* monoclinic HfO2 (space group P21/c), Ti on Hf's site next to Zr on Hf's site, charge +1, spin 1/2, about C1 symmetry, nucleus: O with 1 Ti at 2.06 Å, 1 Zr at 2.24 Å and 1 Hf at 2.27 Å, with the most spin: r²SCAN on HSE06 geometries ¹⁷O C_Q -11.2 MHz, spin density integrated over the atom's Voronoi cell 0.691 electrons